Simulation summary

* MoVSeTe3 (P3m1): rev-vdW-DF2 electronic density of states near the Fermi level (within about 0.2 eV) 0.347 states/eV per atom, spin polarization around the Fermi energy -43.24 %, maximum spin magnetic moment on a single atom 0.803 Bohr magnetons
* MoTiTe4 (P-6m2), at 6 GPa: optB88-vdW V/N 24.8 Å^3/atom
* Cr3WN4 (P-6m2), -2.4% (11-20) biaxial strain: PBE (remark: doubtful) out-of-plane strain ε⊥ for the (11-20) orientation 1.607 %
* ZnMg2O3 (I4/mmm), -0.8% uniaxial strain parallel to [100]: SevenNet-0 (machine-learned potential) V/N 9.8 Å^3/atom
* AlCoBi2O6 (R3): MACE-MPA-0 (machine-learned potential) K0 92 GPa
* SnSe2, sheet, on the lattice of SnS2: HSEsol computed energy band gap 1.16 eV
* Al6AgNi (P-6m2): LAK electronic density of states near the Fermi level (within about 0.2 eV) 0.477 states/eV per atom
* InAl3N4 (Cm), +3% uniaxial strain along [010], other dimensions held: LAK electron effective mass 0.26 m₀
* Ge3Si11 (R3m), +0.5% uniaxial strain parallel to [0001]: Tersoff (force field) V/N 20.6 Å^3/atom
* CdCuO2 (P21/m): PBEsol E_f -0.74 eV per atom
* Hf3Si3N8 (P-6): PBEsol V/N 13.4 Å^3/atom
* Cu3GeO4 (Cm): PBE electronic density of states near the Fermi level (within about 0.2 eV) 0.516 states/eV per atom
* CaCu2ZrSn2 (R3m): SevenNet-l3i5 (machine-learned potential) K0 67 GPa
* ZnBC (P-6m2): PBE (remark: doubtful) calculated density 4.895 g/cc, average nearest-neighbor distance 1.957 angstrom, c-axis lattice parameter 4.654 angstrom, Zn-site bond length averaged over the 18 nearest neighbours 2.781 angstrom
* 2H-ScCuO2: PET-OMat-S (machine-learned potential) lowest optical phonon frequency at Γ (imaginary shown as negative) 51.58 cm⁻¹
* Sr2Mn2ZnSb3 (I4mm): SevenNet-0 (machine-learned potential) V/N 27.3 Å^3/atom
* Ni2TeSe (P-6m2): revTPSS (remark: doubtful: it includes the strain energy of another functional's geometry) E_f -0.17 eV per atom
* GeSiO4 (Cmmm), +4.5% shear strain between [010] and [100]: PBE (remark: without LO-TO splitting) highest-frequency Γ mode without LO–TO splitting 843 cm⁻¹
* Zn2SeS (P-4m2), -1% (001) biaxial strain: PBE+D3(BJ) V/N 20.8 Å^3/atom
* PtVSi (P-62m): vdW-DF-C09 (remark: not the ground state) magnetic moment 0.36 Bohr magnetons per atom
* SnCuO2 (P4mm), +3% (001) biaxial strain: r2SCAN+rVV10 electronic density of states near the Fermi level (within about 0.2 eV) 0.472 states/eV per atom, ⟨vF⟩ 3.272 10⁵ m/s
* IrCo3 (P-6m2), -1% biaxial strain in the (0001) plane: LDA magnetic moment 1.11 Bohr magnetons per atom
* MoZrS4 (P2/m): optB88-vdW magnetic moment 0.00 Bohr magnetons per atom
* Ni9PtFeMn (P4mm), -2% (110) biaxial strain: SevenNet-0 (machine-learned potential) ΔE vs. the undeformed cell 8.342 meV/atom, mean in-plane stress (negative in compression) -5.820 GPa